Crystal  Space group  Method  Formation energy [eV per atom]  expt.
monoclinic boron carbide  Cm, #8  r2SCAN meta-GGA  -0.13  B4C (R-3m): formation enthalpy = -71.55 kJ/mol (298 K)
orthorhombic MgScHf2N4  Pmma, #51  r2SCAN meta-GGA  -1.90  -
orthorhombic PtTiO4  Cmmm, #65  r2SCAN meta-GGA  -1.96  -
trigonal PbAl2S3  P-3m1, #164  r2SCAN meta-GGA  -1.01  -
orthorhombic Ta2AuB  Cmcm, #63  r2SCAN meta-GGA  -0.44  -
tetragonal LaY10AcN12  P4mm, #99  r2SCAN meta-GGA  -1.83  -
tetragonal BeSi4O9  P4_2, #77  r2SCAN meta-GGA  -2.91  -
CuFeS2  Pmc21  r2SCAN meta-GGA  -0.53  CuFeS2 (tetragonal, I-42d): formation enthalpy = -190.4 kJ/mol, or -0.4933 eV/atom (298 K)